{"formula": "Ni5Sn", "sg": "R32, rhombohedral", "case": "spins ferromagnetic", "xc": "r2SCAN meta-GGA", "calculated electronic band gap [eV]": 0.00}
{"formula": "Cs2PtCl4IBr", "sg": "I4mm, tetragonal", "xc": "MACE-MPA-0 (machine-learned potential)", "G_Hill [GPa]": 5.09, "modulus of elasticity (Hill average) [GPa]": 12.58, "C11 [GPa]": 19.37, "C12 [GPa]": 5.91, "C13 [GPa]": 4.09, "C33 [GPa]": 9.53}
{"formula": "CdSiBr6", "sg": "R-3", "xc": "PET-MAD-S 1.6 (machine-learned potential)", "remark": "without LO-TO splitting", "highest-frequency Γ mode without LO–TO splitting [1/cm]": 296}
{"formula": "BaPb5", "sg": "P6/mmm", "xc": "rev-vdW-DF2", "mean density of states in a window of roughly ±0.2 eV centred on E_F [states/eV per atom]": 0.491}
{"formula": "Pb4SrTe5", "sg": "R-3m, rhombohedral", "case": "+0.8% biaxial strain in the (0001) plane", "xc": "r2SCAN meta-GGA", "calculated E_g (direct) [eV]": 1.311}
{"formula": "SrCaIrAuIn4", "sg": "P1, triclinic", "case": "-1% biaxial strain in the (001) plane", "xc": "HSE12", "mean density of states in a window of roughly ±0.4 eV centred on E_F [states/eV per atom]": 0.350}
{"formula": "TiGeO4", "sg": "I-4m2", "xc": "HSE06 hybrid DFT", "median energy of optical excitations [eV]": 8.743}
{"formula": "Li2CdGeSe3Te", "sg": "Cm, monoclinic", "xc": "SOGGA", "conduction-band effective mass [m0]": 0.15}
{"formula": "Ag2Zn2AlGaSe6", "sg": "P1", "case": "-3% uniaxial strain along [010]", "xc": "r2SCAN meta-GGA", "harmonic mean of the directional hole effective masses [m0]": 0.855, "elastic strain energy [meV/atom]": 4.204, "axial stress under uniaxial loading (tensile positive) [GPa]": -1.806}
{"formula": "rhombohedral BiAlO3", "sg": "R3c", "xc": "r2SCAN meta-GGA", "C44 [GPa]": 61.81, "ν_VRH": 0.266, "speed of sound (longitudinal, polycrystalline) [km/s]": 5.346, "aggregate shear-wave velocity V_S [km/s]": 3.021, "θ_D from the mean sound velocity [K]": 448.6}
{"formula": "Sn5SiC4", "sg": "R3m, rhombohedral", "case": "at 8 GPa", "xc": "r2SCAN meta-GGA", "calculated electronic band gap [eV]": 0.00}
{"formula": "Ca4HgSn2", "sg": "R-3m, rhombohedral", "xc": "PET-OMat-S (machine-learned potential)", "C44 [GPa]": 23.03, "ν_VRH": 0.215, "speed of sound (longitudinal, polycrystalline) [km/s]": 3.744, "aggregate shear-wave velocity V_S [km/s]": 2.255, "θ_D from the mean sound velocity [K]": 234.3}
{"formula": "CO2-III", "sg": "Cmce", "xc": "optB88-vdW", "calculated E_g (direct) [eV]": 7.173}
{"formula": "barium rhodate", "sg": "P6_3/mmc, hexagonal", "xc": "HSE06 hybrid DFT", "volume per atom [A^3/atom]": 14.2}
{"formula": "Ag2CuIn4", "sg": "C2/m, monoclinic", "xc": "r2SCAN meta-GGA", "volume per atom [A^3/atom]": 21.2}
{"formula": "TaMoSi2C4", "sg": "P3m1, trigonal", "xc": "DFT (PBEsol)", "lowest zone-centre optic mode frequency (negative when imaginary) [1/cm]": 62.36}